{"formula": "crystal of InP strained to +0.39% and doped with 1×10¹³ magnesium atoms per cubic centimeter", "xc": "VASP (r2SCAN)", "remark": "the next with an even envelope", "energy gap to the next level [meV]": 17.8}
{"formula": "crystal of GaP strained to +0.1% and doped with 3×10¹³ cadmium atoms per cubic centimeter", "xc": "VASP (r2SCAN)", "remark": "the next with an even envelope", "energy gap to the next level [meV]": 5.22}
{"formula": "InP containing 1.5×10¹⁴ C atoms/cm³ and strained by +0.6%", "xc": "VASP (PBEsol)", "remark": "the next with an even envelope", "energy gap to the next level [meV]": 24.1}
{"formula": "GaP with 2×10¹⁶ cm⁻³ Zn at +0.6% strain", "xc": "VASP (r2SCAN)", "remark": "the next with an even envelope", "energy gap to the next level [meV]": 34.9}
{"formula": "GaAs with 1×10¹³ cm⁻³ Ge at +0.4% strain", "xc": "VASP (r2SCAN)", "remark": "the next with an even envelope", "energy gap to the next level [meV]": 16.3}
{"formula": "Si with 7.5×10¹⁴ cm⁻³ B at −0.1% strain", "xc": "VASP (PBEsol)", "remark": "the next with an even envelope", "energy gap to the next level [meV]": 5.25}
{"formula": "InP containing 2×10¹⁶ cadmium atoms/cm³ at a strain of +0.6%", "xc": "VASP (r2SCAN)", "remark": "the next with an even envelope", "energy gap to the next level [meV]": 28.2}
{"formula": "GaP with 1×10¹⁶ cm⁻³ Mg at +0.6% strain", "xc": "VASP (PBEsol)", "remark": "the next with an even envelope", "energy gap to the next level [meV]": 31.2}
{"formula": "silicon doped with 2×10¹³ cm⁻³ of gallium at a strain of +0.38%", "xc": "effective-mass theory with HSE06 parameters and dopant level", "remark": "the next with an even envelope", "energy gap to the next level [meV]": 27.8}
{"formula": "InP containing 2×10¹⁴ Ca atoms/cm³ and strained by +0.6%", "xc": "VASP (r2SCAN)", "remark": "the next with an even envelope", "energy gap to the next level [meV]": 21.4}